{"compound": "sublimation 1/2 In2(dmae)2(Me)4(s) → InC6H16NO(g)", "system": "molecular crystal, space group Pna21", "method": "rev-vdW-DF2", "remark": "this method missed its lab check on differences between like compounds", "ΔZPE of sublimation [kJ mol⁻¹]": -3.9}
{"compound": "solid W(C5H8N2)(CO)5 (C5H8N2 has SMILES Cn1[c-][n+](C)cc1)", "system": "molecular crystal, space group Cc, 4 formula units per primitive cell, hypothetical packing copied from the Cr analogue", "method": "rev-vdW-DF2", "remark": "this method missed its lab check on differences between like compounds", "ΔZPE of sublimation [kJ mol⁻¹]": -4.8}
{"compound": "OsOF₅(cr)", "system": "Pna2_1 molecular solid, Z = 4", "method": "rev-vdW-DF2", "remark": "this method missed its lab check on differences between like compounds", "ΔZPE of sublimation [kJ mol⁻¹]": -2.3}
{"compound": "sublimation Al2(NMe2)4(Me)2(s) → Al2(NMe2)4(Me)2(g)", "system": "molecular crystal, P21/c, Z = 4 per primitive cell, hypothetical packing taken from the Ga analogue, ordered model of a disordered structure", "method": "rev-vdW-DF2", "remark": "this method missed its lab check on differences between like compounds", "ΔZPE of sublimation [kJ mol⁻¹]": -1.6}
{"compound": "sublimation 1/2 Zr2(C6H15NSi)2(NMe2)4(s) → ZrC10H27N3Si(g) (C6H15NSi has SMILES CC[Si]([N-2])(CC)CC)", "system": "P21/c molecular solid, 2 f.u. in each primitive cell, hypothetical packing borrowed from the analogous titanium compound", "method": "rev-vdW-DF2", "remark": "this method missed its lab check on differences between like compounds", "ΔZPE of sublimation [kJ mol⁻¹]": -2.2}